- Er-doped monoclinic HfO₂ (P21/c) with Er on 6.25% of cation sites and charge-compensating vacancies on 1.56% of O sites, clamped to the polar phase's (001) plane at +2% biaxial strain, in its own lowest orientation, one quasi-random Hf30Er2O63 cell: HSE06 on r2SCAN+rVV10 geometries (remark: not checked against measurements; 4f levels left out) highest filled level relative to the polar Pca21 film's (aligned at the anions) 0.12 eV, lowest empty level relative to the polar Pca21 film's (aligned at the anions) 0.49 eV